Task: estimate the HSE06-D3(BJ)//r2SCAN+rVV10 result for the reaction O-H* + SiH3(NSi2H6) → O-SiH2(NSi2H6)* + H2 (first ligand exchange) on amorphous SiO2 with 4.1 OH per nm² (1.45 nm² cell) (remark: r2SCAN+rVV10 missed its lab check on barriers; one patch of a glass that a learned potential made).
Answer: forward reaction barrier from the adsorbed state 1.61 eV, saddle-point energy relative to the separated reactants 0.69 eV, ΔE‡_rev (adsorbed products) 2.11 eV and Ea,overall incl. desorption (largest energy increase from any state to a later one) 1.61 eV

Q: What does HSE06-D3(BJ)//r2SCAN+rVV10 give for the reaction H* + H* → H2(g) (recombinative desorption) at neighbouring atoms of two dimers in one row (Si-H and Si-H) on H-covered Si(001)-2×1, calculated in a cell of four dimers (1.18 nm² supercell) (remark: r2SCAN+rVV10 missed its lab check on barriers)?
A: The E_act is 2.32 eV, the ΔE‡_rev (adsorbed products) is 0.06 eV and the Ea,overall incl. desorption (largest energy increase from any state to a later one) is 2.33 eV.